Simulation summary

PBEsol+D3(BJ)+SOC gives GaAl$_{5}$P$_{4}$As$_{2}$ (Cm) (biaxial ε$_{∥}$ = +2%, (001) plane) a calculated band-gap energy of 1.29 eV.
mBEEF predicts that HfZr$_{3}$Co$_{4}$Pd$_{4}$In$_{4}$ (P$\bar{4}$3m) (fixed HfZr$_{3}$Co$_{4}$Ni$_{4}$In$_{4}$ cell) has a net spin moment of 0.45 μ_B/atom.
r2SCAN gives Zr3Ru3Si2Ge (P-62m) (P-62m order with 50% unlike pairs) a lattice parameter a of 6.664 Å, a lattice parameter c of 3.781 Å, a calculated density of 8.059 g cm⁻³ and a mean nearest-neighbour (NN) spacing of 2.600 Å.
HSE06 gives V4TiC5 (R-3m) (+2% biaxial strain in the (0001) plane) a volume of 9.2 Å³/atom.